DFT results

r2SCAN run on zircon-type hafnium silicate, aluminum-silicon pair (Al_Si–Si_Hf), q = -1 (remark: such values missed their lab check; the frozen core may make Si's shifts 10 to 20% too large) finished: initial-state Si 2p binding-energy shift from the perfect crystal (one atom 1.7 Å from the defect's centre) = 2.07 eV, initial-state Si 2p binding-energy shift from the perfect crystal (one atom 3.1 Å from the defect's centre) = -0.88 eV, initial-state Si 2p binding-energy shift from the perfect crystal (one atom 3.9 Å from the defect's centre) = 0.16 eV
r2SCAN run on 4H-silicon carbide (space group #186), aluminum-oxygen pair (Al_Si–O_C), 4H polytype, -1 charge state, Si site with 4 C neighbors at 1.88–1.89 Å and C site with 4 Si neighbors at 1.88–1.90 Å (remark: such values missed their lab check; the frozen core may make Si's shifts 10 to 20% too large) finished: initial-state Si 2p binding-energy shift from the perfect crystal (one atom 3.6 Å from the defect's centre) = -0.23 eV, initial-state Si 2p binding-energy shift from the perfect crystal (one atom 3.7 Å from the defect's centre) = -0.56 eV